Calculated properties

ScZrInGa (space group #99); GGA-PBEsol; E_f -0.52 eV/atom
ordered Cs0.25Rb0.75Te (space group #6); GGA-PBEsol; E_f -0.83 eV/atom
CsKPdO2 (space group #12); TPSS (remark: doubtful: it includes the strain energy of another functional's geometry); E_f -0.94 eV/atom
ZrVC (space group #11); r2SCAN+SOC; E_f -0.52 eV/atom
AgNaCu2Se2 (space group #164); HSE06 (remark: doubtful: it includes the strain energy of another functional's geometry); E_f -0.49 eV/atom
ordered Ba0.5Sr0.5CuSF (space group #99); GGA-PBEsol; E_f -2.11 eV/atom
MgZn5Se6 (space group #156); SOGGA (remark: doubtful: it includes the strain energy of another functional's geometry); E_f -0.69 eV/atom
LiNa2CuO2 (space group #139); LDA (remark: doubtful: it includes the strain energy of another functional's geometry); E_f -1.33 eV/atom
ordered ScAl0.25In0.75O3 (space group #2); SevenNet-0+D3(BJ) (machine-learned potential); E_f -2.75 eV/atom
ordered Ag2GeSTe1.5Se0.5 (space group #1); GGA-PBEsol; E_f -0.09 eV/atom
ordered CsLaZn0.5Cd0.5Te3 (space group #38); r2SCAN-L (remark: doubtful: it includes the strain energy of another functional's geometry); E_f -1.33 eV/atom
Ba3PtAu2Sb3 (space group #155); r2SCAN+rVV10 (remark: doubtful: it includes the strain energy of another functional's geometry); E_f -1.07 eV/atom
InGa3NSb3 (space group #156); GAM; E_f 0.23 eV/atom
AgAlC4P2N2 (space group #35); PET-OMAD-S (machine-learned potential); E_f 0.74 eV/atom
CaZnGa2Si (space group Imm2); GGA-PBEsol; E_f -0.34 eV/atom
CsZnAs (space group #187); GGA-PBEsol; E_f -0.42 eV/atom
LaRhP (space group #194); r²SCAN; E_f -1.38 eV/atom
ordered LuScS2Br1.5Cl0.5 (space group #42); PET-OMAD-S+D3(BJ) (machine-learned potential); E_f -2.03 eV/atom
PtAu2Al (space group #119); AM05; E_f -0.38 eV/atom
Ba2AlVO6 (space group Fm-3m); GGA-PBEsol; E_f -2.90 eV/atom
MgPtSi (space group #216); r2SCAN+SOC; E_f -0.63 eV/atom
In2Ga3AsBi4 (space group #160); GGA-PBEsol; E_f 0.06 eV/atom
Cs5AuI4 (space group #139); r²SCAN; E_f -1.57 eV/atom
PtCoSi (space group #129); vdW-DF-cx (remark: doubtful: it includes the strain energy of another functional's geometry); E_f -0.57 eV/atom